First-principles data

Crystal	Space group	System	Functional	Remark	Result
TiTa$_2$Si$_3$C$_6$	P3m1	applied [0001]–[11$\bar{2}$0] shear of +2.4%	r2SCAN	-	lowest optical phonon at the zone centre (negative if imaginary) 50.17 cm⁻¹
Ga$_2$In$_2$As$_3$Sb	P3m1	under an applied pressure of 0.5 GPa	SevenNet-0 (machine-learned potential)	-	lowest optical phonon at the zone centre (negative if imaginary) 27.87 cm⁻¹
Ru$_2$Ni$_2$Sr$_2$Si$_3$Ge	C2	+1.5% biaxial strain in (001), no Poisson relaxation	PET-OMat-S (machine-learned potential)	-	lowest optical phonon at the zone centre (negative if imaginary) 101.2 cm⁻¹
Zn$_3$CdS$_3$Se	R3m	-	PBEsol	-	lowest optical phonon at the zone centre (negative if imaginary) 63.04 cm⁻¹; mean electronic relative permittivity 6.520; mean lattice thermal conductivity at 300 K 11.65 W/(m K); lattice thermal conductivity across the c axis at 300 K 11.60 W/(m K); lattice thermal conductivity along the c axis at 300 K 11.73 W/(m K); mean lattice thermal conductivity at 300 K with a single isotope of each element 12.13 W/(m K)
In3Ga2Bi2	C2/m	-	r2SCAN	doubtful: it relaxed to a cell whose proportions differ from the given one's by over 8%	lowest optical phonon at the zone centre (negative if imaginary) 17.77 cm⁻¹
Cd3Mg3S2Se4	P3m1	-	PET-OMat-S (machine-learned potential)	-	lowest optical phonon at the zone centre (negative if imaginary) 24.79 cm⁻¹
GaPt$_2$TiLa	I$\bar{4}$m2	-	PBEsol	-	lowest optical phonon at the zone centre (negative if imaginary) 84.94 cm⁻¹; resistivity from phonons at 300 K (in the basal plane) 47.04 μΩ cm; resistivity from phonons at 300 K (along c) 211.8 μΩ cm; electron-phonon coupling constant λ 0.489; electrons' mean free path at 300 K 2.890 nm
YLi$_3$As$_2$	P$\bar{3}$m1	-	PBEsol	-	lowest optical phonon at the zone centre (negative if imaginary) 128.9 cm⁻¹
ZnHf$_2$N	P6$_3$/mmc	under an applied pressure of 6 GPa	PET-OMat-S (machine-learned potential)	-	lowest optical phonon at the zone centre (negative if imaginary) 42.32 cm⁻¹
RhPtFeGe	F$\bar{4}$3m	-	HSE06	doubtful: the run may have ended in a false, metastable or unconverged electronic or spin state	lowest optical phonon at the zone centre (negative if imaginary) -239.5 cm⁻¹
Al$_3$GaN$_3$As	P3m1	-	r2SCAN	-	lowest optical phonon at the zone centre (negative if imaginary) 75.59 cm⁻¹
Co2Si	P-62m	on the lattice of Pd2Si	SevenNet-0 (machine-learned potential)	-	lowest optical phonon at the zone centre (negative if imaginary) -43.47 cm⁻¹
V$_3$WC$_4$	Amm2	-	HSE06	-	lowest optical phonon at the zone centre (negative if imaginary) 108.8 cm⁻¹
ordered Cd$_{0.2}$Zn$_{0.8}$Te	P3m1	(0001) in-plane biaxial strain of -1%	r2SCAN	-	lowest optical phonon at the zone centre (negative if imaginary) 15.46 cm⁻¹; mean electronic relative permittivity 7.641; long-wavelength refractive index (mean over directions) 2.764
AlMoTi$_4$	P4/mmm	-	PBEsol	-	lowest optical phonon at the zone centre (negative if imaginary) 85.18 cm⁻¹
K2CuI	Cmcm	-	PET-MAD-S 1.6 (machine-learned potential)	-	lowest optical phonon at the zone centre (negative if imaginary) 21.96 cm⁻¹